crystal	space group	case	method	result
Ba2PbSrO4	Cmmm	-	LDA (VWN)	mean electron effective mass 0.56 electron masses
Na2CuTaS4	I-42m	-	HSE06	volume 24.4 Å³ per atom
Ti3STe5	P3m1	same cell size and shape as Hf3STe5	rVV10	mean distance to the nearest neighbour 2.770 Å; mean distance from the Ti site to its first shell of neighbours 2.769 Å
HfTaTi2N4	Pmm2	-	HSE06	volume 10.2 Å³ per atom
ScZr3O	Pm-3m	-	r2SCAN	density of states within about 0.2 eV of the Fermi level 1.004 states/eV per atom; shear modulus (Hill average) 61.82 GPa; Young's modulus (Hill average) 158.2 GPa; elastic constant C11 181.3 GPa; elastic constant C12 88.88 GPa; elastic constant C44 75.12 GPa
POFCl2	P21/c	at 4 GPa	LDA	computed band gap 5.15 eV
Sr2IrZn	Cm	-	AM05	density of states within about 0.4 eV of the Fermi level 0.584 states/eV per atom
Ti2Nb2N3	C2/m	-	SOGGA	density of states within about 0.2 eV of the Fermi level 0.458 states/eV per atom